Formula & Symmetry & System & Functional & Remark & Result \\
\hline
α-cristobalite SiO₂(101) at a hydroxyl coverage of 4.9 nm⁻² (one OH per silanol Si) & - & reaction OH* + EtOH → OEt* + H2O (surface group's replacement), 1.63 nm² supercell & RPBE//r²SCAN+rVV10 & not checked against measurements & reactant Ead (negative for exothermic adsorption) -0.37 eV; reaction energy with reactants and products at infinite separation 0.14 eV; net energy change from isolated reactants to isolated products at the most favorable site examined 0.06 eV; E(adsorbed products before desorption) − E(separated reactants) -0.23 eV; desorption energy of the gaseous byproduct 0.37 eV \\
Co & P6₃/mmc, hexagonal & under (11-20)[0001] shear, all other stress components relaxed & PBEsol & past the first instability in PBEsol & Co–Co distance for the most elongated Co–Co neighbor pair under 12.2% shear strain 2.597 Å; Co–Co distance for the most elongated Co–Co neighbor pair under 14% shear strain 2.625 Å; Co–Co distance for the most elongated Co–Co neighbor pair under 15.5% shear strain 2.651 Å; Co–Co distance for the most elongated Co–Co neighbor pair under 17.5% shear strain 2.687 Å; Co–Co distance for the most elongated Co–Co neighbor pair under 21% shear strain 2.761 Å \\
cubic Sc2O3 & Ia-3 & N on O's site next to interstitial H, in its lowest form at each charge & r²SCAN & the pair may not be bound; not checked against measurements & charge-state transition level (0/-2) referenced to the VBM 3.82 eV; pressure coefficient of ε(0/-2) − EV 13 meV/GPa; pressure coefficient of the (0/-2) transition level relative to the conduction band, as depth below the CBM -4 meV/GPa \\
surface dissociation step CH₂CHCHC* + * → CHCHCHC* + H* on Al/Ru-terminated RuAl(110) & - & - & harmonic transition-state theory on optB88-vdW//rev-vdW-DF2 & the same calculation in rev-vdW-DF2 missed its lab check on barriers & log10 of the forward rate constant in s⁻¹ at 200 °C 10.6; log10 of the forward rate constant in s⁻¹ at 300 °C 11.1; log10 of the forward rate constant in s⁻¹ at 400 °C 11.4; log10 of the reverse rate constant in s⁻¹ at 300 °C, per site at unit coverages 7.1 \\
TiSi & Pnma & V on Ti's site & r²SCAN & not checked against measurements & dissolution energy of V with elemental bulk V and Ti as reference states 0.86 eV \\
(100) surface of LiF & - & ligand transfer F* + MoO2Cl2 → Cl* + MoO2FCl, which hands Cl to a top Li atom (originally bonded to 5 F), 1.18 nm² surface cell & r²SCAN+rVV10 & - & zero-point correction to the adsorption energy before reaction 0.02 eV; ZPE correction to the reaction energy (separated reactants → separated products) 0.00 eV \\
Al₃Cu₂ & P-3m1, trigonal & freestanding 2 nm (0001) film, 20 atomic planes, both surfaces ending in Al 0.95 Å above the adjacent Cu plane as cut, current in the [11-20] direction at 300 K, from atomic-sphere projections & r²SCAN & magnetic here, unlike the bulk, perhaps spuriously; another spin state competes & fraction of the ballistic conductance carried by layer 1 from the top (Al) 5.7 %; fraction of the ballistic conductance carried by layer 2 from the top (Cu) 9.2 %; fraction of the ballistic conductance carried by layer 3 from the top (Al) 2.6 %; fraction of the ballistic conductance carried by layer 4 from the top (Cu) 8.1 %; fraction of the ballistic conductance carried by layer 5 from the top (Al) 3.1 %; fraction of the ballistic conductance carried by layer 6 from the top (Al) 2.5 % \\
alpha-Al2O3 & R-3c & Mg on Al's site next to Zr on Al's site, charge 0, atom: O with 2 Al at 1.81 to 1.91 Å, 1 Zr at 1.95 Å and 1 Mg at 2.13 Å, 2.0 Å from the defect & PBEsol ΔSCF on r²SCAN geometries & such values missed their lab check & EB(O 1s) − EB(O 1s, perfect crystal) -0.09 eV \\
clean Rh(111) & - & ordered monolayer of the phosphonic acid C6H7O3P (R-PO(OH)2 → RPO3H* + ½ H2, R = phenyl), Γ = 4.6 molecules nm⁻², 2/cell & optB88-vdW on rev-vdW-DF2 geometries & not checked against measurements & SAM formation energy per molecule vs the unfunctionalized surface and gas-phase precursor (negative if exothermic) -2.00 eV \\
the reactant complex of the gas-phase protolysis Hf(N(CH3)2)3Cp + CH3OH → Hf(N(CH3)2)2(CH3O)Cp + HN(CH3)2 & - & singlet & ωB97X-D3(BJ) & - & S − S(separated reactants) at 298 K and 1 bar -160.0 J/(mol K); Σq_Hirshfeld (atoms of reactant 1) 0.07 e \\
GaInO₄Zn & P2/m, monoclinic & Rh_Ga defect, Ga and Zn ordered in rows, charge -1, spin 1/2, about Cs symmetry, nucleus: O with 2 Zn at 1.92 Å, 1 Ga at 1.96 Å and 1 Rh at 2.25 Å, 2.25 Å from the atom with the most spin & r²SCAN on HSE06 geometries & - & nuclear quadrupole coupling constant of ¹⁷O -0.75 MHz; Voronoi atomic spin population ρ 0.099 electrons \\
Si-O bond breaking by HF(aq) in SiO₂ modeled as a Si(OH)₂F-OSi(OH)₃ cluster & - & 1 additional explicit water molecule(s), etchant 1 mol/L, associative pathway & ωB97M-V/SMD//B3LYP-D4 & this method missed its lab check; the change with temperature is unreliable & ΔG‡(80 °C, largest rise from reactants or any earlier minimum) 64.9 kJ/mol; log10 of the Eyring rate constant per bond (s⁻¹) at 80 °C and 1 M etchant 3.3 \\
β-Ga2O3 & C2/m & Tc on Ga's site, charge +1, spin 3/2, on the Ga site with 6 O at a mean 2.00 Å, about Cs symmetry, nucleus: O with 2 Ga at 1.86 to 1.99 Å and 1 Tc at 1.97 Å, 1.97 Å from the atom with the most spin, mean of 2 alike & HSE06 & - & Np↑ − Np↓ in the atom's PAW sphere 0.056 electrons \\
AlGa₃P₄ & P-43m, cubic & Wᵢ defect, ordered alloy, elemental reference states for all atomic chemical potentials & HSE06 & a lower state may be missing; a hybrid suits this metal reservoir poorly; not checked against measurements & formation energy with the Fermi level at midgap 4.72 eV; ground-state defect charge for EF − EV = Eg/2 1 e; formation energy in the +3 charge state with the Fermi level at the valence band maximum 2.93 eV; formation energy in the +2 charge state with the Fermi level at the valence band maximum 2.98 eV; formation energy in the +1 charge state with the Fermi level at the valence band maximum 3.57 eV; formation energy in the 0 charge state with the Fermi level at the valence band maximum 4.74 eV \\
4H-CSi & - & nearest-neighbor Fᵢ–Ga_Si pair, 4H polytype, charge -1, spin 1/2, on the hexagonal site of Si, about C1 symmetry, nucleus: Si with 4 C at 1.83 to 1.89 Å, 1.83 Å from the atom with the most spin, mean of 2 alike & HSE06 & this charge is never the stable one; the isotropic part lacks core polarization & ²⁹Si Fermi contact term 29.6 MHz; anisotropic part b of the silicon-29 hyperfine interaction (where A∥ = a + 2b) -0.98 MHz \\
Ni2Si & Pnma & V on Ni's site, the lowest of the inequivalent sites & r²SCAN & - & net Bader charge of vanadium 1.05 e; atomic magnetic moment of vanadium 1.42 μB; Ω_rel 5.1 Å^3; shortest V-Si interatomic distance 2.45 Å; shortest V-Ni interatomic distance 2.55 Å \\
Au/H/Ge(100)-(2×1) (single Au adatom, one H per dimer atom) & - & - & HSE06//r²SCAN+rVV10 & the same calculation in r2SCAN+rVV10 missed its lab check on barriers; the adatom is metastable, as it's lower once it enters or rearranges the surface; it may sink or react before it hops; it has partly or wholly broken a bond of the surface & activation energy for adatom hopping along the easiest direction 0.820 eV; Ed (hopping, second easiest direction) 0.943 eV \\
In-Zn-O in the amorphous phase (In:Zn at. ratio 5:1) & - & O atom (bonded to 3 In; to 4 In without the defect; 2.89 Å from the defect) at an O vacancy holding two H (charge 0; as two H on metals; the missing O was bonded to 2 In and 1 Zn; nearest metals Zn at 1.9 Å, In at 2.2 Å, In at 2.4 Å, Zn at 3.2 Å and In at 3.4 Å) & HSE06 on r²SCAN geometries & such values missed their lab check; a learned potential made the glass; the structure isn't a minimum in HSE06 & C_Q(¹⁷O) 4.45 MHz \\
diamond cubic Si & Fd-3m & C on Si's site next to In on Si's site, charge 0, spin 1/2, about Cs symmetry, nucleus: Si with 4 Si at 2.34 to 2.36 Å, 2.34 Å from the atom with the most spin, mean of 2 alike & r²SCAN on HSE06 geometries & the cell is far too small for this state & Voronoi atomic spin population ρ 0.023 electrons \\
Zn at the Rh(111)/TiN(001) coincidence interface & - & solute at the most open of the Rh sites, 1.00 nm² of interface per solute, matching 16:11 surface unit cells, rotated 4.3°, TiN at 2.4% and -0.8% strain & r²SCAN & not checked against measurements; an idealized interface, with no sites tried inside the TiN & segregation energy relative to a substitutional site in bulk Rh (negative = favorable segregation) -0.12 eV \\
monoclinic HfO₂ & P2₁/c, monoclinic & nearest-neighbor Al_Hf–Al_Hf pair, charge -1, spin 1/2, about C1 symmetry, nucleus: O with 1 Al at 1.85 Å and 2 Hf at 2.17 to 2.20 Å, 2.38 Å from the atom with the most spin & HSE06 & this charge is never the stable one & principal component of A(¹⁷O) with the smallest absolute value -11.7 MHz; principal component of A(¹⁷O) with the second-largest magnitude -12.0 MHz; largest-magnitude principal value of the ¹⁷O hyperfine tensor -107 MHz; core contribution to the ¹⁷O Fermi contact term 26.7 MHz \\
clean Ag(111) & - & ordered monolayer of the carboxylic acid C12H22O2 (R-COOH → RCOO* + ½ H2, R = undec-10-enyl), Γ = 4.63 molecules nm⁻², 1/cell & rev-vdW-DF2 & not checked against measurements & SAM formation energy per molecule vs the unfunctionalized surface and gas-phase precursor (negative if exothermic) -1.03 eV; ΔE_rxn per unit area (vs uncoated surface + gas, negative if exothermic) -4.8 eV/nm²; substrate work function before coating 4.77 eV \\
In-Ga-O in the amorphous phase (In:Ga at. ratio 1:2) & - & In atom (neighbours O at 2.04, 2.12, 2.15 and 2.30 Å; H at 1.81 Å; nearest metal Ga at 3.25 Å; 1.81 Å from the defect) at interstitial H (charge -1; as H on metal; nearest metals In at 1.8 Å, In at 1.9 Å, Ga at 2.6 Å, Ga at 3.0 Å and Ga at 3.1 Å) & r²SCAN & not checked against measurements; a learned potential made the glass; usually not the lowest form at this charge; includes a lasting rearrangement of the glass; without the cell's charged background, about 0.2 eV higher per unit of positive charge; with the core hole its sign may differ & In 1s binding energy shift without final-state effects, relative to the In average in the defect-free film 0.26 eV; initial-state ΔBE(In 1s) vs. the same atom without the defect 0.02 eV \\
reaction 2 HfSi(s) + Si2H6(g) → 2 HfSi2(s) + 3 H2(g) & - & - & r²SCAN+rVV10//rev-vdW-DF2 & not checked against measurements & reaction energy (electronic) -0.49 eV; ΔG_rxn (200 °C, each gas at 1 bar) -1.50 eV; ΔG_rxn (300 °C, each gas at 1 bar) -1.69 eV; ΔG_rxn (400 °C, each gas at 1 bar) -1.88 eV \\
clean Ir(111) & - & Mo atom (in Cl4Mo; bonded to 4 Cl, and to 2 Ir of the surface) of the adsorbed product of the step MoCl5 → MoCl4* + Cl*, coverage = 0.98/nm2 & r²SCAN ΔSCF on r²SCAN+rVV10 geometries & not checked against measurements; the product may have lower forms; about the mean of a spin-split line; less sure for a transition metal in a compound & Mo 3d5/2 core-level shift vs. Mo bonded to 6 C in gaseous molybdenum hexacarbonyl (adsorbate-free surface work function added) -0.49 eV; initial-state part of the Mo 3d5/2 shift (relative to Mo bonded to 6 C in gaseous hexacarbonylmolybdenum, after adding the adsorbate-free surface's work function) 2.54 eV; final-state (screening) part of the Mo 3d5/2 shift (relative to Mo bonded to 6 C in gaseous hexacarbonylmolybdenum, after adding the adsorbate-free surface's work function) -3.03 eV \\
OH/H-terminated AlN(10-10) (one OH on each surface Al, one H on each surface N) & - & band of the bend of OH bonded to Al (mixed with the Al-O stretch of OH bonded to Al; 3 modes per cell) at the reacting site before the step O-H* + SiMe3(NMe2) → O-SiMe3* + HNMe2, cell area 0.9 nm² & rev-vdW-DF2 & - & intensity-weighted average harmonic wavenumber 831 1/cm \\
MgF2(110) & - & ligand transfer F* + Ga(CH3)3 → CH3* + GaF(CH3)2, which hands CH3 to a top Mg atom (originally bonded to 5 F), 1.58 nm² cell & RPBE//r²SCAN+rVV10 & r2SCAN+rVV10 missed its lab check on barriers; a lower path may exist; no saddle was found; the ligand ends on another atom & reaction barrier with respect to the adsorbed reactant 1.45 eV \\
B₂Hf & P6/mmm, hexagonal & Siᵢ defect & PBEsol on r²SCAN geometries & not checked against measurements; may not be converged with the cell's size; it pushes an atom of B off its site & solution energy of Si relative to bulk Si 8.39 eV \\
O₂Zr & P4₂/nmc, tetragonal & tetragonal structure, [100] uniaxial tensile stress, remaining stresses relaxed to zero & r²SCAN & past the first instability in r2SCAN & min. Zr-O distance at max. stress (neighbors defined at zero strain) 1.97 Å; longest Zr-O distance at maximum stress among pairs that are neighbours in the undeformed lattice 3.43 Å \\
the gas-phase oxidative addition RhH(CO)3 + Si2H6 → RhH(SiH3)2(CO)3 & - & - & transition-state theory with Eckart tunneling on ωB97M-V//ωB97X-D3(BJ) & this method missed its lab check on rates; may be far slower at low pressure & log10 of the bimolecular rate constant in cm³/(molecule·s) at 100 °C (high-pressure limit) -17.1; log10 of the bimolecular rate constant in cm³/(molecule·s) at 200 °C (high-pressure limit) -16.6; log10 of the bimolecular rate constant in cm³/(molecule·s) at 300 °C (high-pressure limit) -16.2; log10 of the bimolecular rate constant in cm³/(molecule·s) at 400 °C (high-pressure limit) -15.9 \\
gas-phase silylation Mo((CH3)3CN)2Cl2 + Si2H6 → Mo((CH3)3CN)2(SiH3)Cl + SiH3Cl & - & - & ωB97X-D3(BJ) & - & ΔS‡(298 K, 1 bar) relative to separated reactants on the singlet surface -198.2 J/(mol K); ZPE contribution to ΔH‡ relative to the separated reactants on the singlet surface 11.4 kJ/mol \\
Ga-Zn-O in the amorphous phase (Ga:Zn at. ratio 2:1) & - & Ga atom (bonded to 5 O at 1.89 to 1.98 Å), defect-free, melt-quenched sample 3 & r²SCAN with semicore states & such values missed their lab check; a learned potential made the glass; the sign means little, as η is near 1 & ⁷¹Ga NMR quadrupolar coupling parameter C_Q 8.0 MHz \\